compound	symmetry	system	theory	remark	result
magnesia	Fm$\bar{3}$m, no. 225	Mg knock-on, PKA coordinated by 6 O, 184-atom supercell, 0 K, recoil direction [0.39 -0.47 -1], 32° from the direction to a bonded neighbor, impact parameter 1.1 Å with the O atom 1.8 Å ahead, single trajectory, PKA energy 61.6 eV	r²SCAN molecular dynamics	-	elapsed time t at peak PE 64.6 fs; distance between the recoiling atom and its original site at the time of maximum PE 3.34 Å; d$_{min}$(Mg–Mg) reached in the cell 1.53 Å; minimum Mg–O distance reached in the cell 1.21 Å; d$_{min}$(O–O) reached in the cell 1.37 Å
amorphous multicomponent oxide with In, Ga and Zn cations in a mole ratio of 1:1:4	-	Ga atom (bonded to 4 O at 1.83 to 1.87 Å), non-defective cell, melt-quench realization 2	HSE06 on r²SCAN geometries	such values missed their lab check; a learned potential made the glass	nuclear quadrupole coupling constant C_Q of ⁷¹Ga 15.3 MHz
amorphous In-Ga-Zn oxide (In:Ga:Zn = 1:3:6)	-	Zn atom (bonded to 4 O; 2.09 Å from the defect) at an O vacancy holding two H (charge +2; as one H on metal and a hydroxyl; the missing O was bonded to 1 Ga and 3 Zn; nearest metals Ga at 1.7 Å, Zn at 2.0 Å, Zn at 2.1 Å, Zn at 2.4 Å and Ga at 3.3 Å)	HSE06 on r²SCAN geometries	such values missed their lab check; a learned potential made the glass; includes a lasting rearrangement of the glass	⁶⁷Zn NQCC (C_Q) -16.4 MHz
silicon	Fd$\bar{3}$m, no. 227	(111) cleavage through a layer of substitutional Sb on Si sites, Γ_Sb = 1.95 nm⁻² (1 per 4 primitive 2D cells), cell charge q = 0, cleaved between atomic planes spaced by 2.36 Å	PBEsol on rescaled r²SCAN geometries	not checked against measurements; may depend on the slab's thickness; less certain, as the guest may lift the face's reconstruction	segregation energy per Sb atom from the bulk to the relaxed fracture surface (negative for an embrittler) -1.20 eV; relaxed (W$_{sep}$ − W$_{sep}$,pure)/W$_{sep}$,pure -13.3 %; ideal work of separation to form two relaxed surfaces 2.46 J/m²